Computed values

* 2×1-reconstructed Si(001), otherwise H-terminated, reaction AsHC(CH3)3* → AsH2* + CH2C(CH3)2(g) (β-hydride elimination; the group's β H atom goes to the As atom that bore the alkyl) at the two atoms of one dimer (Si-AsHC(CH3)3 and Si-H), 2.36 nm² cell: transition-state theory on RPBE//r²SCAN+rVV10 (remark: not checked against measurements; a lower path may exist; a spin crossing wasn't calculated; a structure isn't fully relaxed; its electronic state is in doubt; the saddle may be that of another motion) log₁₀ of the first-order rate constant for barrier crossing at 400 °C, in s⁻¹ 6.4, log₁₀ of the first-order rate constant for barrier crossing at 600 °C, in s⁻¹ 9.1, log₁₀ of the first-order rate constant for barrier crossing at 800 °C, in s⁻¹ 10.9, log₁₀ of the first-order rate constant for barrier crossing at 1000 °C, in s⁻¹ 12.0
* β-Si3N4(0001) slab with 6.0 NH2 and 6.0 NH surface sites per nm², reaction N-GaEt2* + N2H4 → N-GaEt(NHNH2)* + C2H6 (co-reactant's ligand exchange; following N-H* + GaEt3 → N-GaEt2* + C2H6; the grafted Ga is bonded to one N and one NH2 of the surface), 1.50 nm² cell: transition-state theory on r²SCAN+rVV10 (remark: this method missed its lab check on barriers) log10 of the first-order rate constant in s⁻¹ for barrier crossing from the adsorbed state at 100 °C -8.1, log10 of the first-order rate constant in s⁻¹ for barrier crossing from the adsorbed state at 200 °C -3.6, log10 of the first-order rate constant in s⁻¹ for barrier crossing from the adsorbed state at 300 °C -0.6, log10 of the first-order rate constant in s⁻¹ for barrier crossing from the adsorbed state at 400 °C 1.5
* α-cristobalite SiO2(101) with 4.9 single silanols per nm², reaction Mg-O-H* + Ti(OMe)4 → Mg-O-Ti(OMe)3* + MeOH (next cycle's ligand exchange; following O-H* + MgCp2 → O-Mg(C5H5)* + CpH and then O-Mg(C5H5)* + H2O → O-Mg(OH)* + CpH; the grafted Mg is bonded to two O and one OH of the surface), 1.63 nm² cell: transition-state theory on RPBE//r²SCAN+rVV10 (remark: r2SCAN+rVV10 missed its lab check on barriers; the starting surface has a lower form) log10 of the first-order rate constant in s⁻¹ for barrier crossing from the adsorbed state at 100 °C 4.1, log10 of the first-order rate constant in s⁻¹ for barrier crossing from the adsorbed state at 200 °C 5.9, log10 of the first-order rate constant in s⁻¹ for barrier crossing from the adsorbed state at 300 °C 7.1, log10 of the first-order rate constant in s⁻¹ for barrier crossing from the adsorbed state at 400 °C 7.9
* clean InN(11-20), reaction Ga(CH3)3(g) → Ga(CH3)2* + CH3* (dissociative adsorption; Ga(CH3)2 goes to the N atom and CH3 to the In atom) at two bonded surface atoms (bare In and bare N), 1.40 nm² cell: transition-state theory on ωB97M-V//r²SCAN+rVV10 (remark: r2SCAN+rVV10 missed its lab check on barriers; a barrierless path may exist) log₁₀ of the first-order rate constant for reaction from the adsorbed state, in s⁻¹, at 400 °C 12.2
* clean InP(110), etch step *InCl2 + Cl2(g) → *InCl2-Cl + Cl (on 1 P), where Cl is shared with In (Cl2 splitting its Cl-Cl bond; once the site has reacted with 2 Cl2), 1.47 nm² cell: transition-state theory on RPBE//r²SCAN+rVV10 (remark: not checked against measurements; a barrierless path may exist; a higher saddle may lie on the way; a lower path may exist; the reference surface relaxed to a lower form; the saddle covers only a later part of the step) common logarithm of k in s⁻¹ from the starting state of the path, 25 °C 1.4, common logarithm of k in s⁻¹ from the starting state of the path, 250 °C 6.1, common logarithm of k in s⁻¹ from the starting state of the path, 600 °C 8.6
* half-SH, half-H terminated Ge(100)-(2×1) surface (one of each per dimer, every SH on the same side of the row), etch step (*Ge)2(*GeH)Ge(SH) + HF(g) + H2O(g) → (*Ge)2(*GeH)GeF + H2O(g) + H2S(g) (HF replacing SH, with H2O as the proton's relay), at a site where one Ge atom starts bonded to S at 2.26, Ge at 2.45, Ge at 2.46, Ge at 2.50 Å, 1.28 nm² cell: transition-state theory on RPBE//r²SCAN+rVV10 (remark: r2SCAN+rVV10 missed its lab check on barriers) log10 of the first-order rate constant in s⁻¹ for reaction of the adsorbed reactant at 25 °C -7.0, log10 of the first-order rate constant in s⁻¹ for reaction of the adsorbed reactant at 250 °C 0.9
* (0001) surface of α-Al2O3, hydroxylated with 15.3 bridging OH per nm², reaction O-H* + BEt3 → O-BEt2* + C2H6 (first ligand exchange), 1.37 nm² cell: transition-state theory on rev-vdW-DF2//r²SCAN+rVV10 (remark: r2SCAN+rVV10 missed its lab check on barriers; a higher saddle may lie on the way; other bonds change too) log10 of the first-order rate constant in s⁻¹ for barrier crossing from the adsorbed state at 100 °C -6.4, log10 of the first-order rate constant in s⁻¹ for barrier crossing from the adsorbed state at 200 °C -2.4, log10 of the first-order rate constant in s⁻¹ for barrier crossing from the adsorbed state at 300 °C 0.2, log10 of the first-order rate constant in s⁻¹ for barrier crossing from the adsorbed state at 400 °C 2.1
* wurtzite ZnO(10-10) surface, hydroxylated to 3.0 terminal OH nm⁻² and 3.0 bridging OH nm⁻², with 3.0 H2O nm⁻², reaction O-H* + GaMe3 → O-GaMe2* + CH4 (first ligand exchange), 1.34 nm² cell: transition-state theory on r²SCAN+rVV10 (remark: this method missed its lab check on barriers) log₁₀ of the first-order rate constant for reaction from the adsorbed state, in s⁻¹, at 400 °C 8.5
* a-Si2N2O slab carrying 1.7 NH2, 3.4 OH and 3.4 NH per nm² of surface, etch step (*NH)(*O)SiF2 + HCl(g) → (*O)SiClF2···*NH2 (HCl adding across the Si-N back bond; once the site has reacted with 1 HF), at the Si that starts bonded to F at 1.58, F at 1.60, O at 1.62 and N at 1.68 Å, 1.18 nm² cell: transition-state theory on HSE06-D3(BJ)//r²SCAN+rVV10 (remark: r2SCAN+rVV10 missed its lab check on barriers; a higher saddle may lie on the way; a proton is already shared or passed in the adsorbed state; its edge-sharing tetrahedra may be unusually reactive; one patch of a glass that a learned potential made; one site of one small amorphous model; other bonds change too; the saddle covers only a later part of the step; the surface is metastable, as it has a lower form) base-10 logarithm of the first-order rate constant in s⁻¹ for reaction of the adsorbed reactant at 25 °C -1.4, base-10 logarithm of the first-order rate constant in s⁻¹ for reaction of the adsorbed reactant at 250 °C 4.6, base-10 logarithm of the first-order rate constant in s⁻¹ for reaction of the adsorbed reactant at 600 °C 7.8
* bare Ge(001)-2×1 surface, reaction AsH2C(CH3)3(g) → AsHC(CH3)3* + H* (dissociative adsorption; AsHC(CH3)3 goes to the Ge atom and H to the Sn atom) at neighbouring atoms of two dimers in one row (bare Ge and bare Sn), 2.56 nm² cell: transition-state theory on RPBE//r²SCAN+rVV10 (remark: r2SCAN+rVV10 missed its lab check on barriers) log₁₀ of the first-order rate constant for reaction from the adsorbed state, in s⁻¹, at 300 °C 7.1, log₁₀ of the first-order rate constant for reaction from the adsorbed state, in s⁻¹, at 400 °C 7.9, log₁₀ of the first-order rate constant for reaction from the adsorbed state, in s⁻¹, at 500 °C 8.5
* α-AlF3 (11-20), ligand transfer F* + Hhfac → hfac* + HF, which hands hfac to a top Al atom (originally bonded to 5 F), 1.39 nm² cell: transition-state theory on HSE06-D3(BJ)//r²SCAN+rVV10 (remark: r2SCAN+rVV10 missed its lab check on barriers) log10 of the first-order rate constant in s⁻¹ for reaction of the adsorbed reactant at 150 °C -2.8, log10 of the first-order rate constant in s⁻¹ for reaction of the adsorbed reactant at 250 °C 0.4, log10 of the first-order rate constant in s⁻¹ for reaction of the adsorbed reactant at 350 °C 2.5
* Si0.5Ge0.5(100)-(2×1), with one Cl on each dimer atom, etch step (*Si)SiCl3 + *Ge-Cl → *Si-*Ge + SiCl4(g), where the two that stay were already bonded before the step (SiCl4 leaving, with a neighbour's Cl; once the site has reacted with 2 Cl2), at the Si that starts bonded to Cl at 2.05, Cl at 2.05, Cl at 2.06 and Si at 2.46 Å, whose 2.46 Å bond breaks, 1.22 nm² cell: transition-state theory on HSE06-D3(BJ)//r²SCAN+rVV10 (remark: r2SCAN+rVV10 missed its lab check on barriers; includes the strain of a crowded layer; one random arrangement of the alloy) base-10 logarithm of the rate constant k (s⁻¹) for crossing the activation barrier at 25 °C 1.9, base-10 logarithm of the rate constant k (s⁻¹) for crossing the activation barrier at 250 °C 7.0, base-10 logarithm of the rate constant k (s⁻¹) for crossing the activation barrier at 600 °C 9.8